reaction Mo(N(CH3)2)4* → Mo(CH3NCH2)(N(CH3)2)3* + H* on Mo(110) precovered with 1.7 N(CH3)2 per nm², surface cell area 1.75 nm²; harmonic transition-state theory on RPBE//rev-vdW-DF2 (remark: may be too fast, as any rise to the separated fragments isn't counted; the reactant is unbound in this method, so this means little); log10 k_fwd (s⁻¹) at 200 °C: 8.9; log10 k_fwd (s⁻¹) at 300 °C: 9.6; log10 k_fwd (s⁻¹) at 400 °C: 10.0
elementary step N₂H₄* → NH₂NH* + H* on O-covered Ru(0001) with 11.8 preadsorbed O atoms per nm², surface cell area 1.02 nm²; harmonic transition-state theory on r2SCAN+rVV10//rev-vdW-DF2 (remark: the same calculation in rev-vdW-DF2 missed its lab check on clean surfaces' barriers); log10 k_fwd (s⁻¹) at 200 °C: -1.6; log10 k_fwd (s⁻¹) at 300 °C: 1.0; log10 k_fwd (s⁻¹) at 400 °C: 2.9; log₁₀(k_−1/s⁻¹), reverse step, per site with θ = 1 for each reacting adsorbate, T = 300 °C: 0.6
reaction Al(acac)(CH3)* → Al(CH3)* + acac* on Rh(111), acac: acetylacetonate; harmonic transition-state theory on optB88-vdW//rev-vdW-DF2 (remark: the same calculation in rev-vdW-DF2 missed its lab check on barriers); log10 k_fwd (s⁻¹) at 200 °C: -0.1; log10 k_fwd (s⁻¹) at 300 °C: 2.3; log10 k_fwd (s⁻¹) at 400 °C: 4.0; log₁₀(k_−1/s⁻¹), reverse step, per site with θ = 1 for each reacting adsorbate, T = 300 °C: 10.6
cyclo[C(CH₂CH₃)(O)CHCHCHCH]* → CH₃CH₂C(O)CHCHCHCH* on Ir(111); harmonic transition-state theory on r2SCAN+rVV10//rev-vdW-DF2 (remark: the same calculation in rev-vdW-DF2 missed its lab check on barriers); log10 k_fwd (s⁻¹) at 200 °C: 6.1; log10 k_fwd (s⁻¹) at 300 °C: 7.4; log10 k_fwd (s⁻¹) at 400 °C: 8.4; log10 of the reverse rate constant in s⁻¹ at 300 °C: 3.6